monoclinic SeTeTi [Cm] by HSE12+SOC (remark: doubtful: it includes the strain energy of another functional's geometry) → energy of mixing from TiTe2 and TiSe2 in the P-3m1 structure 8.358 meV/atom